{"formula": "TaFe6In6 intermetallic", "sg": "P6/mmm", "xc": "PBE", "largest local magnetic moment (spin contribution) [Bohr magnetons]": 2.330}
{"formula": "gallium aluminum arsenide GaAl3As4", "sg": "P-3m1", "case": "-2.4% biaxial strain in the (11-20) plane", "xc": "PBEsol", "εzz (z normal to the (11-20) plane) [%]": 2.660}